Computed values

PtRu (P4/mmm), (001)-plane biaxial strain: +1.6% by DFT (PBEsol) (remark: doubtful) -> ΔE vs. the undeformed cell 10.22 meV/atom
ZnCdSSe (P3m1) by Stillinger-Weber (force field) (remark: without LO-TO splitting) -> top zone-centre optical mode 425 cm^-1
Zn₂SnO₃ (P6₃mc) by DFT (PBE) -> computed lowest direct bandgap 0.614 eV
Heusler Ni₂MnGe (Fm-3m) by DFT (PBEsol) -> mean density of states in a window of roughly ±0.2 eV centred on E_F 0.660 states/eV per atom, mean Fermi speed 4.048 10⁵ m/s, electron spin polarization in an energy window around E_F -25.38 %, highest spin magnetic moment among all atomic sites 3.247 μB
Si₂GeSn (R3m) by DFT (PBE) -> mean density of states in a window of roughly ±0.2 eV centred on E_F 0.058 states/eV per atom
LiSbSe2 (Fddd) by PET-OMat-S (machine-learned potential) -> average volume per atom 23.3 Å^3/atom
SiGe (Cm), (010)-plane biaxial strain: -0.8% by DFT (PBE) -> longest Si–X distance (X = first-shell neighbor) 2.425 Å, (010) out-of-plane strain 0.371 %
NaAgCl₂ (R-3m) by DFT (PBEsol) -> average volume per atom 21.1 Å^3/atom
Hg₂STe (R3m) by Stillinger-Weber (force field) -> G_H 16.15 GPa, aggregate Young's modulus Y (VRH) 43.80 GPa, second-order elastic constant C11 70.64 GPa, second-order elastic constant C12 39.47 GPa, second-order elastic constant C13 38.99 GPa, second-order elastic constant C33 82.78 GPa
1T-ZrTe₂ (P-3m1) by rVV10 -> average volume per atom 31.4 Å^3/atom
Ga₂AlMn₂ (Cmmm) by MACE-MPA-0 (machine-learned potential) -> G_H 37.75 GPa, aggregate Young's modulus Y (VRH) 100.7 GPa, Poisson's ratio (Voigt–Reuss–Hill average) 0.334, longitudinal sound velocity v_l (polycrystalline) 4.837 km/s, shear sound speed (polycrystalline) 2.417 km/s, Debye temperature from elastic constants 333.4 K
cubic SnK₂Br₆ (Fm-3m) by vdW-DF-cx -> computed lowest direct bandgap 0.742 eV